Calculated properties

Q: What does effective-mass theory with HSE06 parameters and dopant level give for Si with 1×10¹⁷ cm⁻³ Al at +0.6% strain?
A: The binding energy is 39.9 meV.

Q: What does r2SCAN+rVV10 give for scandium monochloride (ScCl) in No. 166 (remark: the magnetic order is undecided)?
A: The largest atomic moment is 0.39 μB, the magnetisation is 0.22 T, the size of the spin polarisation at Fermi level is 75 % and the lead of parallel spins over the best other order is 1 meV per magnetic atom.

Task: estimate the DFT (r2SCAN) result for ScNi2In in No. 225.
Answer: net moment 0.00 μB/atom

Q: What does ΔSCF r2SCAN with Berry-phase dipoles give for the negatively charged NV defect in cubic SiC with tin in the cap position at a strain of (−2%, −2%, +2%)?
A: The Stark dipole along z is 0.341 D.